Computed values

We ran DFT (r2SCAN) on Bi2Pd3Sr (space group C2/m) and found that its V/N is 23 Å^3/atom.
When Ag8FeSb7S8 (space group Cm) is calculated with r2SCAN+rVV10, the V/N is 26 Å^3/atom.